Simulation summary

## bare GaAs(110) surface, F atom (bonded to Ga of the surface; one of 2 alike) of reacted SF6 (split into F3S (with no bond to the surface) and 3 × F (on Ga)), surface coverage 0.74 nm⁻²
r2SCAN+rVV10 results
remark: other products may be lower
fluorine–gallium bond distance to the surface: 1.89 Å
height above the topmost non-hydrogen atom of the adsorbate-free surface: 1.2 Å